With HSE06 on r2SCAN geometries, we obtain for an O atom (bonded to 1 In and 2 Ga at 1.88 to 2.14 Å) in amorphous In-Ga oxide (In:Ga = 1:5) (defect-free, quenched sample 7) (remark: such values missed their lab check; a learned potential made the glass) a quadrupole coupling C_Q of ¹⁷O of 4.73 MHz.

Calculations on the product complex of the gas-phase protolysis NbCp(CO)4 + HCl → NbCl(CO)4 + CpH (singlet spin state) with ωB97M-V//ωB97X-D3(BJ) (remark: not checked against measurements) yield an enthalpy at 298 K relative to the separated reactants of 63.6 kJ/mol.